| Crystal | Space group | Case | Theory | Remark | Result |
|---|---|---|---|---|---|
| Hf3Zr2N5 | No. 166 | at 4 GPa | MS2 | - | mean density of states in a window of roughly ±0.2 eV centred on EF 0.318 states/eV per atom |
| Sr2ZrMnO6 | No. 123 | - | SCAN | not the ground state; doubtful | mean density of states in a window of roughly ±0.2 eV centred on EF 0.066 states/eV per atom; DOS spin polarization near EF -26.70 % |